Simulation summary

Calculations on the reaction O-H* + BEt3 → O-BEt2* + C2H6 (first ligand exchange) on (101)-oriented alpha-cristobalite SiO2 with a silanol number of 4.9 OH/nm2 (all single silanols) (periodic cell with a 1.63 nm² cross section) with r2SCAN+rVV10 (remark: charges from the smooth valence density) yield a Bader charge of the reacting O atom at the transition state of -1.49 e, a Bader charge of the reacting H atom at the transition state of 0.47 e, a Bader charge of the reacting B atom at the transition state of 1.99 e and a Bader charge of the reacting C atom at the transition state of -0.59 e.
Calculations on CO on unpassivated InAs(110) (non-dissociative adsorption, θ = 0.64 nm⁻²) with r2SCAN+rVV10 yield a deformation energy of the surface of 0.02 eV, a deformation energy of the adsorbate of 0.00 eV, an interaction energy of the deformed adsorbate and surface of -0.39 eV, a nonlocal dispersion term of the adsorption energy of -0.10 eV, a zero-point energy change on adsorption of 0.03 eV and a highest harmonic wavenumber of the adsorbate of 2198 cm-1.
With HSE06, we obtain for Ag on C's site in C (space group Fd-3m) (charge -2, spin 1/2, about Cs symmetry, nucleus: C with 4 C at 1.52 to 1.55 Å, 2.32 Å from the atom with the most spin, mean of 2 alike) a principal ¹³C hyperfine value (smallest in size) of 30.4 MHz, a principal ¹³C hyperfine value (middle in size) of 30.5 MHz, a principal ¹³C hyperfine value (largest in size) of 40.2 MHz and a core-polarization part of the isotropic ¹³C hyperfine coupling of -2.75 MHz.
Calculations on gallium substituting for aluminum near the interface of amorphous Al2O3 on amorphous InGa3Zn2O8 (d = 0.3 Å from interface 2 into a-Al2O3, local coordination 4 × O) with HSE06 (remark: one site in one model; a metastable level; involves a charge at which the stack's own anions bond to each other; this method missed its lab check; includes rebonding) yield a mass-weighted displacement ΔQ between the charge states (+2/+1) of 12.5 amu^½ Å.
With PBEsol, we obtain for the polar Pca2₁ phase of ZrO2 with 12.5 cat.% Ce (uniform switching through the tetragonal structure, (111) film, ε_biax = 0%, one quasirandom Zr28Ce4O64 cell) (remark: the same calculation in r2SCAN+rVV10 missed its lab check; real films switch at far lower fields) an intrinsic coercive field from the path's steepest slope (forward) of 6.6 MV/cm and an intrinsic coercive field from the path's steepest slope (backward) of 6.2 MV/cm.
With PBE0-D3(BJ)//ωB97X-D3(BJ), we obtain for the gas-phase dissociative electron attachment e⁻ + SiF3(iPr-amd) → SiF3 + iPr-amd⁻ (iPr-amd: N,N'-diisopropylacetamidinato) (remark: not checked against measurements) a thermochemical threshold energy at 0 K of 2.86 eV.
Calculations on Mn_{Al} in rhombohedral AlLaO3 (space group No. 167) (μ_i = μ_i(pure element) for every species) with rev-vdW-DF2 with HSE06 band edges (remark: not checked against measurements) yield a formation energy with Fermi level in mid gap of 3.29 eV and a most stable charge with Fermi level in mid gap of 1 e.
With r2SCAN on r2SCAN+rVV10 geometries, we obtain for a surface Mo atom (bonded to 2 O and 10 Mo, and to F of the adsorbate; 1.1 Å below the adsorbate-free surface's top heavy atom) beside reacted ClF3 (split into Cl (on Mo) and 3 × F (on Mo)) on Mo(110), with half a layer of O in threefold hollows (2×1) (coverage 0.89 per nm²) (remark: other products may be lower) a Bader charge of Mo (ground state) of 0.81 e and a Bader charge of Mo (with the core hole, counting its charge) of 0.35 e.
With rev-vdW-DF2, we obtain for gaseous GaC9H23N2 in the saturated vapor over solid Ga2(tBu)4(CH5N2)2 (CH5N2 has SMILES C[N-]N) (hypothetical molecular solid isotypic with the aluminum analogue, ordered approximant of a disordered crystal, P21/c, Z(primitive) = 2) (remark: this method missed its lab check on differences between like compounds; melting and decomposition are ignored; this method overstates metal-organics' vapor pressures, on average over tenfold; this functional's sublimation energies depend on the pseudopotentials) a mole fraction (at the temperature where the vapor pressure is 1 Torr) of 0.042.
With r2SCAN-D4/SMD//B3LYP-D4, we obtain for the aqueous oxidation of the Si-As bond of SiH2(OH)-AsH2 (a cluster model of arsenic-doped silicon) by H2O2 with F⁻ (3 additional explicit waters, 1 M preassociated etchant, alternative (not the lowest) path, multistep oxidation) (remark: this method missed its lab check) a Gibbs energy barrier at 25 °C (largest rise from the reactants or any minimum reached first) of 55.9 kJ/mol.
With HSE06+D3(BJ)//r2SCAN+rVV10, we obtain for a 2-atom Cu nanocluster on the Si(100)-(2×1) surface whose dimer atoms are each terminated by one Cl (most favorable adsorption geometry found, cluster unreacted with the surface) (remark: the same calculation in r2SCAN+rVV10 missed its lab check; an atom lies within the surface; includes the cost of raising sunken adatoms to the surface; rests on an intact structure that is metastable against reacting with the surface) a binding energy per atom against isolated adatoms (positive if bound) of 0.31 eV and an energy to detach one atom as an isolated adatom of 0.61 eV.
With optB88-vdW//rev-vdW-DF2, we obtain for CH2CCH adsorbed on Al-terminated NiAl(100) (remark: the same calculation in rev-vdW-DF2 missed its lab check) a formation energy (against CH4(g) and H2(g)) of 2.12 eV.
With ωB97M(2) with measured sublimation enthalpies and rev-vdW-DF2's formation energy of the solid, we obtain for the reaction Ni(tmeda)Cl2(g) + 6 SiH3Cl(g) → NiSi2(s) + tmeda(g) + 4 SiH2Cl2(g) + 5 H2(g) (tmeda: tetramethylethylenediamine) (remark: the same calculation in ωB97M-V missed its lab check) a reaction enthalpy at 298 K of -1.77 eV.
Calculations on a surface Ga atom (bonded to 2 O, and to 2 F of the adsorbate; 0.2 Å below the adsorbate-free surface's top heavy atom) beside reacted NF3 (split into NO (with O from the slab, with no bond to the surface) and 3 × F (on Ga)) on clean β-Ga2O3(010) slab (adsorbate coverage of 0.73 per nm²) with r2SCAN ΔSCF on r2SCAN+rVV10 geometries (remark: its lab check passed, but had no case like this; the surface is metastable, as it has a lower form; its calibration, in a metal, may not carry over; other products may be lower) yield a core-level Ga 2p3/2 binding energy (from the vacuum level of the adsorbate-free surface, calibrated to one measured line) of 1124.39 eV.
With HSE06 on r2SCAN+rVV10 geometries, we obtain for a bilayer of HfSSe (S-Hf-Se from the bottom) on SnS2 in AbC AcB stacking (sites lettered from the bottom, anions in capitals, strained to a common lattice) (remark: not checked against measurements) a calculated band gap of 1.27 eV.
With PBE0-D3(BJ) on r2SCAN+rVV10 geometries, we obtain for one N2 molecule in amorphous As2Se3 (at one cell's lowest site, centred 3.27 Å from the nearest atom of the undisturbed glass, closest contact N to Se 3.38 Å) (remark: not checked against measurements; a learned potential made the glass) a solution energy (from the free gas, negative if bound) of -0.20 eV.